1. organosilicate glass (SiCOH) with CH2 as a quarter of its bridges (modelled as Si32C16O48H32), reaction Si-O + NH3 → Si-NH2 + H-O of one molecule with one Si-O bond, at one 1.64 Å bond picked as typical, with the attacked Si bonded to 2 O and 2 C, and the leaving O to 2 Si at an angle of 131° to the bond: PBE0-D3(BJ) on r²SCAN+rVV10 geometries (remark: the glass is a bond-switching model) computed band gap at Γ of the host cell before the molecule is added 7.01 eV, computed band gap E$_{g}$ of the simulation cell (Γ point, pre-reactive complex) 7.04 eV, computed zone-center band gap of the transition-state supercell 6.51 eV, computed cell bandgap at the Γ point after the reaction 6.39 eV